{"compound": "Ba₃Hf₂SnO₉", "space_group": "P4/mmm", "system": "Rb_Ba defect (site 2 of 2), sublattice concentration 1/6", "method": "DFT-r2SCAN", "remark": "doubtful: the moment doesn't fit the electron count, so bands are partly filled on this k-mesh", "net spin magnetization integrated over the cell [μB]": 0.718, "largest on-site spin moment [μB]": 0.062}
{"compound": "AlN", "system": "Si_N defect, sublattice concentration 1/18", "method": "mBJ", "net spin magnetization integrated over the cell [μB]": 1, "largest on-site spin moment [μB]": 0.248}
{"compound": "Hf₂SnSiO₈", "space_group": "I4̄m2", "system": "V_Sn⁰ defect, 48 atoms per supercell", "method": "DFT-r2SCAN", "net spin magnetization integrated over the cell [μB]": 4, "largest on-site spin moment [μB]": 0.734}
{"compound": "RbVCl₃", "space_group": "P6₃/mmc", "system": "S_Cl defect, S doping level: 5.56%", "method": "DFT-r2SCAN", "net spin magnetization integrated over the cell [μB]": 17, "largest on-site spin moment [μB]": 2.618}
{"compound": "GaAlSb2", "space_group": "P3m1", "system": "neutral Sb-on-Ga antisite (site 3 of 3), 36-atom cell", "method": "DFT-HSE06", "remark": "doubtful", "net spin magnetization integrated over the cell [μB]": 0.000}
{"compound": "NaAgCl₂", "space_group": "P3m1", "system": "Cd_Na defect (site 2 of 3), Cd doping level: 11.1%", "method": "DFT-r2SCAN", "remark": "doubtful", "net spin magnetization integrated over the cell [μB]": 1}
{"compound": "GeSi₂O₆", "space_group": "C2", "system": "Sb_Ge defect, sublattice concentration 1/4", "method": "DFT-r2SCAN", "net spin magnetization integrated over the cell [μB]": 1, "largest on-site spin moment [μB]": 0.191}
{"compound": "NaNCO", "space_group": "R3m", "system": "V_N⁰ defect, 52 atoms per supercell", "method": "DFT-PBE", "net spin magnetization integrated over the cell [μB]": 1, "largest on-site spin moment [μB]": 0.160}